When Nb₃Te₂ (I4/mmm, no. 139) is calculated with r2SCAN+rVV10, the density of electronic states g(E) within roughly 0.2 eV on either side of the Fermi level is 0.467 states/eV per atom.
When the (001) surface of ScZrGe (P4/nmm) (15.0 Å film) is calculated with HISS, the density of electronic states g(E) within roughly 0.2 eV on either side of the Fermi level is 0.308 states/eV per atom.
When a (001) film of VPd (around 12 angstroms thick, outermost palladium swapped out for nickel) is calculated with LDA, the density of electronic states g(E) within roughly 0.2 eV on either side of the Fermi level is 1.264 states/eV per atom.
When a (010) film of PdNi₂P (thickness: approx. 8 Å, indexing: ordered cell, substitution: Pt for outermost Pd) is calculated with rev-vdW-DF2, the density of electronic states g(E) within roughly 0.2 eV on either side of the Fermi level is 0.654 states/eV per atom.
When the (11-20) surface of Co5Cu (P-6m2) (6.2 Å film) is calculated with r2SCAN, the density of electronic states g(E) within roughly 0.2 eV on either side of the Fermi level is 0.795 states/eV per atom, the spin polarization P close to the Fermi level is -61.94 % and the largest single-site spin moment (m_max) is 2.103 Bohr magnetons.
When ScPd₂In₂ (P3̄m1, no. 164) is calculated with HSE06, the density of electronic states g(E) within roughly 0.2 eV on either side of the Fermi level is 0.298 states/eV per atom.
We ran PBEsol on the (11-20) surface of LaIrGe (P63/mmc) (8.5 Å film) and found that its density of electronic states g(E) within roughly 0.2 eV on either side of the Fermi level is 0.672 states/eV per atom.
We ran HSE06 on the (101̄0) surface of CoAuCuSn₃ (P3̄m1, no. 164) (10.6-Å-thick slab) and found that its density of electronic states g(E) within roughly 0.2 eV on either side of the Fermi level is 0.411 states/eV per atom.
We ran r2SCAN on the (112̄0) surface of UHg₂ (P6/mmm, no. 191) (10.1-Å-thick slab) and found that its density of electronic states g(E) within roughly 0.2 eV on either side of the Fermi level is 0.909 states/eV per atom, its spin polarization P close to the Fermi level is 11.17 % and its largest single-site spin moment (m_max) is 3.157 Bohr magnetons.
We ran HSE06 on the (110) surface of MgRh₂In (Fm3̄m, no. 225) (8.9-Å-thick slab) (remark: doubtful) and found that its density of electronic states g(E) within roughly 0.2 eV on either side of the Fermi level is 0.275 states/eV per atom.
When the (010) surface of Ca₃Ni₂Ga₃ (C2/m, no. 12) (8.2-Å-thick slab) is calculated with PBEsol, the density of electronic states g(E) within roughly 0.2 eV on either side of the Fermi level is 0.520 states/eV per atom.
When the (112̄0) surface of Ir₃Co₄ (R3̄m, no. 166) (5.2-Å-thick slab) is calculated with r2SCAN, the density of electronic states g(E) within roughly 0.2 eV on either side of the Fermi level is 0.899 states/eV per atom, the spin polarization P close to the Fermi level is -27.83 % and the largest single-site spin moment (m_max) is 2.156 Bohr magnetons.
We ran PBEsol on SrMg2SnSi (I4mm) and found that its density of electronic states g(E) within roughly 0.2 eV on either side of the Fermi level is 0.371 states/eV per atom, its Voigt–Reuss–Hill shear modulus is 24.42 GPa, its VRH Young's modulus is 62.50 GPa, its C11 is 84.20 GPa, its C12 is 21.43 GPa and its C13 is 32.28 GPa.
When the (100) surface of Pd₆CuAs (I4/mmm, no. 139) (6.1-Å-thick slab) is calculated with HSE06, the density of electronic states g(E) within roughly 0.2 eV on either side of the Fermi level is 0.525 states/eV per atom.
We ran N12 on the (100) surface of SrRuGe3 (I4mm) (13.3 Å film) and found that its density of electronic states g(E) within roughly 0.2 eV on either side of the Fermi level is 0.594 states/eV per atom.
We ran PBEsol on Ag₃Cu₂ (P4/nmm, no. 129) and found that its density of electronic states g(E) within roughly 0.2 eV on either side of the Fermi level is 0.281 states/eV per atom.
When the (112̄0) surface of SrPtSb (P6̄m2, no. 187) (11.3-Å-thick slab) is calculated with rev-vdW-DF2, the density of electronic states g(E) within roughly 0.2 eV on either side of the Fermi level is 0.479 states/eV per atom.
We ran PBEsol on the (110) surface of MnAu2Zn (Fm-3m) (6.6 Å film) and found that its density of electronic states g(E) within roughly 0.2 eV on either side of the Fermi level is 0.410 states/eV per atom, its spin polarization P close to the Fermi level is -18.08 % and its largest single-site spin moment (m_max) is 4.144 Bohr magnetons.
We ran HSE06 on Ni₃AuInBi (P3m1, no. 156) and found that its density of electronic states g(E) within roughly 0.2 eV on either side of the Fermi level is 0.312 states/eV per atom.
We ran r2SCAN on LaIr₂SnSb (P4/nmm, no. 129) and found that its density of electronic states g(E) within roughly 0.2 eV on either side of the Fermi level is 0.528 states/eV per atom.
We ran PBEsol on the (101) surface of CaLa₄Y (P4/mmm, no. 123) (10.7-Å-thick slab) and found that its density of electronic states g(E) within roughly 0.2 eV on either side of the Fermi level is 1.598 states/eV per atom.
When a sheet of Ni₅AsTe₂ (I4/mmm, no. 139) (layer count 1) is calculated with r2SCAN+rVV10, the density of electronic states g(E) within roughly 0.2 eV on either side of the Fermi level is 0.672 states/eV per atom.
When the (110) surface of V₅RuFe₄ (P4/mmm, no. 123) (8.1-Å-thick slab) is calculated with r2SCAN (remark: doubtful), the density of electronic states g(E) within roughly 0.2 eV on either side of the Fermi level is 0.993 states/eV per atom, the spin polarization P close to the Fermi level is -19.14 % and the largest single-site spin moment (m_max) is 2.686 Bohr magnetons.
When a (001) film of Zr₃Sn (slab thickness of about 10 Å) is calculated with PBEsol, the density of electronic states g(E) within roughly 0.2 eV on either side of the Fermi level is 1.254 states/eV per atom.
We ran WC on a (001) film of Nb2Co7 (about 12 Å thick, with Cu for the outermost Co) and found that its density of electronic states g(E) within roughly 0.2 eV on either side of the Fermi level is 1.161 states/eV per atom, its spin polarization P close to the Fermi level is -39.45 % and its largest single-site spin moment (m_max) is 0.916 Bohr magnetons.
We ran r2SCAN on the (100) surface of SrAgIn₂Sn (I4mm, no. 107) (4.6-Å-thick slab) and found that its density of electronic states g(E) within roughly 0.2 eV on either side of the Fermi level is 0.518 states/eV per atom.
We ran PBEsol on the (001) surface of HfTiN (C2/m, no. 12) (14.5-Å-thick slab) and found that its density of electronic states g(E) within roughly 0.2 eV on either side of the Fermi level is 0.832 states/eV per atom.
We ran PBEsol+D3(BJ) on a (110) film of MgAuIn (about 9 Å thick) and found that its density of electronic states g(E) within roughly 0.2 eV on either side of the Fermi level is 0.390 states/eV per atom.
We ran r2SCAN on the (001) surface of CuAl₆ (I4/mmm, no. 139) (13.4-Å-thick slab) (remark: doubtful: the k-mesh, or the interpolation on it, may be too coarse) and found that its density of electronic states g(E) within roughly 0.2 eV on either side of the Fermi level is 0.455 states/eV per atom.
When ordered Hf₀.₈Ti₀.₂C (I4/m, no. 87) is calculated with rev-vdW-DF2, the density of electronic states g(E) within roughly 0.2 eV on either side of the Fermi level is 0.134 states/eV per atom.
When a (10-10) film of Zr₆AlAs₂ (roughly 13 angstroms thick, using the ordered phase's crystallographic axes) is calculated with r2SCAN, the density of electronic states g(E) within roughly 0.2 eV on either side of the Fermi level is 0.924 states/eV per atom.
When the (110) surface of TaRu2Fe (Fm-3m) (4.3 Å film) is calculated with vdW-DF2, the density of electronic states g(E) within roughly 0.2 eV on either side of the Fermi level is 1.183 states/eV per atom, the spin polarization P close to the Fermi level is -0.65 % and the largest single-site spin moment (m_max) is 2.962 Bohr magnetons.